DFT results

The (110) surface of Cd2SSe [I-42d] (8.4 Å film) was studied in PET-OMAD-S+D3(BJ) (machine-learned potential), where its surface energy equals 0.6 J/m^2.